When AgAu3Br4 (P222) is calculated with vdW-DF-cx, the formation energy is -0.1 eV per atom.